{"formula": "Yb2Sn2O7", "sg": "Fd-3m", "xc": "r2SCAN", "density [g/cm³]": 8.41, "energy above competing phases [meV/atom]": -40, "cohesive energy [eV/atom]": 5.41}
{"formula": "Hf3Zr2Ni2", "sg": "C2/m", "xc": "r2SCAN", "density [g/cm³]": 10.33, "energy above competing phases [meV/atom]": 33, "cohesive energy [eV/atom]": 5.95, "states at Fermi level [per eV per atom]": 0.80}
{"formula": "Nd4Bi3Te", "sg": "I4/mmm", "xc": "r2SCAN+rVV10", "density [g/cm³]": 8.29, "energy above competing phases [meV/atom]": -1, "states at Fermi level [per eV per atom]": 0.26}
{"formula": "Y3AlO6", "sg": "R-3", "xc": "r2SCAN+rVV10", "density [g/cm³]": 5.00, "energy above competing phases [meV/atom]": 65, "cohesive energy [eV/atom]": 7.14}